Pd9Zn2In [P4/mmm]; r2SCAN; shortest Pd–Pd distance: 2.72 Å; nearest-neighbour bond length d(Pd–Zn): 2.72 Å; nearest-neighbour bond length d(Pd–In): 2.79 Å
BiSnRh₂Sr [P4/nmm, no. 129]; r2SCAN; Fermi-level DOS including spin-orbit effects: 0.66 per eV per atom
Ti2MnNiIr2Ga2 [P-4m2]; r2SCAN; average spin moment per Mn atom including induced moments: 2.55 μB
PrOs2B2 [Fddd]; r2SCAN; nearest-neighbour bond length d(Os–B): 2.10 Å; nearest-neighbour bond length d(Pr–B): 2.90 Å